{"formula": "MgIrCuZn", "sg": "Pmmm", "xc": "DFT-r2SCAN", "crystal density [g cm⁻³]": 10.41, "mean nearest-neighbour distance [Å]": 2.644, "unit-cell edge length a [Å]": 3.617, "b [Å]": 3.857, "c [Å]": 3.951, "average Ir-site bond length (12 nearest neighbors) [Å]": 2.694}
{"formula": "MgSc2SnO6", "sg": "P-6m2", "xc": "DFT-PBEsol", "cell volume per atom [Å³/atom]": 12}